rhombohedral Ga6AlAs6Sb (#160), neutral gallium interstitial, 42-atom simulation cell, with respect to the elemental phases; SevenNet-0 (machine-learned potential); formation energy E_f 1.57 eV